The (100) facet of Hf2WIrO8 (hafnium tungsten iridium oxide) (Cmm2, no. 35) (10.2 Å film) was studied in r²SCAN-L, where its E_vac − EF equals 5.1 eV.
The (100) facet of TlCuBiCl6 (thallium copper bismuth chloride) (C2, no. 5) (10.4 Å film) was studied in HSE06 hybrid DFT, where its net spin moment equals 0.1 μ_B/atom.
RbLiZnS2 (I-4m2) was studied in PBE0, where its calculated E_gap equals 4.3 eV.
Within DFT (PBEsol), the (100) facet of Pt-Cu-Ga compound Pt5Cu2Ga (Pbam, no. 55) (8.1 Å film) is found to have an E_vac − EF of 5.1 eV.
Within r2SCAN meta-GGA, the (11-20) facet of Fe-Co-Ni compound Fe2CoNi4 (R3m, no. 160) (6.2 Å film) is found to have a net spin moment of 1.6 μ_B/atom.
Pt_Fe^{0} in Fe-Pt-Ni compound Fe3PtNi4 (R-3m, no. 166) (32-atom cell, from the pure elements) was studied in DFT (PBEsol), where its formation enthalpy equals -0.3 eV.
Zn_Sc in AlB2-type scandium diboride (1 in 8) was studied in AM05, where its density of states N(E) averaged over approximately EF ± 0.4 eV equals 0.268 states/eV per atom.
Er_Ti in BaTiO3 (barium metatitanate) (Amm2, no. 38) (1 in 8) was studied in MGGAC, where its total spin magnetic moment of the cell equals 4 Bohr magnetons and its maximum atom-resolved spin moment equals 3.305 Bohr magnetons.
Within DFT-LDA, B_P^{0} (site 4 of 4) in B3P2Sb (P3m1, no. 156) (48-atom cell) (remark: doubtful: the moment doesn't fit the electron count, so bands are partly filled on this k-mesh) is found to have a calculated largest spacing between adjacent energy levels near the Fermi level of 0.282 eV and a calculated ε(lowest unoccupied) − ε(highest occupied) of 0.000 eV.
The (100) facet of In2GaTe2Se (Imm2, no. 44) (4.2 Å film) was studied in HSE06 hybrid DFT, where its calculated E_gap equals 0.0 eV.
The (001) facet of ullmannite-type IrSbSe (P2_13, no. 198) (12.4 Å film) was studied in vdW-DF-cx, where its IP equals 4.9 eV.
Within r²SCAN+SOC, Mg_Al (site 1 of 3) in ordered Ga0.25Al0.75Sb (Cc, no. 9) (1 in 12) (remark: doubtful: it includes the strain energy of another functional's geometry) is found to have a substitution energy of 0.3 eV.
Within vdW-DF-cx, Se_O (site 4 of 4) in SnAl4O7 (tin aluminum oxide) (Pmn2_1, no. 31) (1 in 28) (remark: doubtful: it includes the strain energy of another functional's geometry) is found to have a substitution energy of 5.2 eV.
Within HSE06 hybrid DFT, B_i^{0} in W3RhB3 (tungsten rhodium boride) (Cmcm, no. 63) (42-atom cell) is found to have a density of states N(E) averaged over approximately EF ± 0.4 eV of 0.292 states/eV per atom.
Within r2SCAN meta-GGA, the (010) facet of ZnSiO3 (zinc metasilicate) (Pnc2, no. 30) (3.6 Å film) is found to have an IP of 6.4 eV.
The (110) surface of Pd8Al2Sb (C2/m) (11.6 Å film) was studied in DFT (PBEsol), where its density of states N(E) averaged over approximately EF ± 0.2 eV equals 0.404 states/eV per atom.
Within r2SCAN meta-GGA, the (0001) surface of Pd3Zn2Al2 (R-3m) (20.4 Å film) is found to have an E_vac − EF of 4.3 eV.
In_Pd (site 2 of 2) in PtPd3Te8 (platinum palladium telluride) (P-3m1, no. 164) (1 in 9) was studied in HSE06 hybrid DFT, where its density of states N(E) averaged over approximately EF ± 0.4 eV equals 0.332 states/eV per atom.
The (101) facet of Ca-La-Pt compound CaLa2Pt2 (P4/mbm, no. 127) (14.4 Å film) was studied in TASK, where its density of states N(E) averaged over approximately EF ± 0.2 eV equals 0.724 states/eV per atom.
Cu2HgSiSeSTe2 (Cm) was studied in HSE06 hybrid DFT, where its average nearest-neighbor distance around S (CN = 3) equals 2.251 Å and its average nearest-neighbor distance around Se (CN = 3) equals 2.446 Å.
Within v2-sregTM, Y2Co3Ge (yttrium cobalt germanide) (P6_3/mmc, no. 194) is found to have a density of states N(E) averaged over approximately EF ± 0.4 eV of 1.163 states/eV per atom.
Within r2SCAN meta-GGA, Sr_La in β-LaYbS3 (1 in 6) is found to have a substitution energy of 2.3 eV.
Within DD-RSH-CAM, a neutral In-on-Ga antisite (site 2 of 3) in In4Ga3AlP8 (Pm) (32-atom cell) is found to have a calculated largest spacing between adjacent energy levels near the Fermi level of 1.843 eV and a calculated ε(lowest unoccupied) − ε(highest occupied) of 1.843 eV.
The (110) facet of Zr3GaN (zirconium gallium nitride) (Cmcm, no. 63) (9.7 Å film) was studied in r2SCAN meta-GGA, where its surface formation energy equals 2.2 J/m².